First-principles data

cubic Hg$_{3}$S$_{2}$Cl$_{2}$(100) grown on cubic Si(100) was studied in r2SCAN+rVV10, where its shortest interatomic distance across the interface equals 2.09 Å and its interfacial dipole equals 1.66 eV.

orthorhombic Cr$_{3}$C$_{2}$(001) grown on tetragonal InGaSb$_{2}$(100) [zincblende (110)], fit 2 was studied in r2SCAN+rVV10, where its shortest interatomic distance across the interface equals 2.40 Å and its interfacial dipole equals 0.439 eV.